low-density a-InGaZnO4 model with ρ = 5.53 g·cm⁻³, O atom (bonded to 1 Ga and 2 Zn at 1.83 to 1.98 Å), pristine structure from quench run 3 | LAK on r2SCAN geometries (remark: such values missed their lab check; a learned potential made the glass) | ¹⁷O quadrupole coupling constant (C_Q) -4.24 MHz